DFT results

compound & symmetry & case & method & calculated band gap [eV] \\
\hline
PbClI & P3m1, #156 & in the CaClI lattice & HSE06 & 3.4 \\